Simulation summary

Q: What does vdW-DF3-opt1 give for intermetallic ZnCu2Ag12 (Immm) (remark: doubtful: it includes the strain energy of another functional's geometry)?
A: The energy of mixing from CuAg4 and ZnAg4 in the Immm structure is -3.454 meV/atom.